HfSiO4 (space group I41/amd), vacancy of O next to a vacancy of O, charge -2 by r²SCAN (remark: such values missed their lab check) -> O 1s XPS binding energy shift from the pristine host (initial-state approximation, one atom 4.2 Å away from the defect center) -0.33 eV
zirconium silicate (ZrSiO₄) (space group I4₁/amd), La–P complex (LaZr–PSi), charge state -2 by r²SCAN (remark: such values missed their lab check) -> O 1s XPS binding energy shift from the pristine host (initial-state approximation, one atom 0.5 Å away from the defect center) -0.42 eV, O 1s XPS binding energy shift from the pristine host (initial-state approximation, one atom 2.2 Å away from the defect center) 0.14 eV, O 1s XPS binding energy shift from the pristine host (initial-state approximation, one atom 2.4 Å away from the defect center) -0.15 eV, initial-state ΔEB(O 1s), defective minus perfect crystal, for a single atom 2.7 Å from the defect centre (lower signed value of 2 site types there) -1.93 eV, initial-state O 1s core-level binding energy shift relative to the pristine crystal for an atom 2.7 Å from the defect center (higher value of 2 inequivalent site types at that distance) -0.77 eV, O 1s XPS binding energy shift from the pristine host (initial-state approximation, one atom 3.0 Å away from the defect center) -0.51 eV
monoclinic HfO2 (space group P21/c), La on Hf's site next to Sn on Hf's site, charge -1 by r²SCAN (remark: such values missed their lab check) -> O 1s XPS binding energy shift from the pristine host (initial-state approximation, one atom 4.3 Å away from the defect center) -0.45 eV
alpha-Al2O3 (space group R-3c), F on O's site next to Y on Al's site, charge +1 by r²SCAN (remark: such values missed their lab check) -> initial-state O 1s core-level binding energy shift relative to the pristine crystal for an atom 3.3 Å from the defect center (higher value of 2 inequivalent site types at that distance) 0.53 eV, O 1s XPS binding energy shift from the pristine host (initial-state approximation, one atom 3.5 Å away from the defect center) 0.56 eV, initial-state contribution to the O 1s XPS binding-energy shift from the pristine crystal, averaged over 2 atoms 3.6 Å from the defect centre 0.43 eV, O 1s XPS binding energy shift from the pristine host (initial-state approximation, one atom 3.8 Å away from the defect center) 0.44 eV, initial-state contribution to the O 1s XPS binding-energy shift from the pristine crystal, averaged over 2 atoms 4.0 Å from the defect centre 0.51 eV